Compound, Space group, Theory, Result
tetragonal AgCuIn2S4, "I-42m, tetragonal", r2SCAN meta-GGA, bulk over shear modulus 3.21; longitudinal sound speed 4.44 km/s; transverse sound speed 2.08 km/s; mean sound speed 2.35 km/s; Debye temperature 246 K; minimum lattice thermal conductivity 0.60 W/(m K)
hexagonal ScAuIn, "P-62c, hexagonal", r2SCAN meta-GGA, absorption of a small sphere in water (400 to 700 nm) 14 μm²/μm³; absorption of a small sphere in water (700 to 1350 nm) 3.5 μm²/μm³